Mo(cyclo[C(CH2CH2)CHCHCHCH])(EtCp) adsorbed on Mo(110) was studied in rev-vdW-DF2, where its nearest-neighbor distance from adsorbate Mo to surface Mo equals 2.43 Å, its minimum bond length from adsorbed-species carbon to surface molybdenum equals 2.16 Å, its minimum bond length from adsorbed-species hydrogen to surface molybdenum equals 2.01 Å, its longest intra-adsorbate Mo-C bond length equals 2.56 Å, its intra-adsorbate C–H bond length equals 1.16 Å and its longest intra-adsorbate C-C bond length equals 1.55 Å.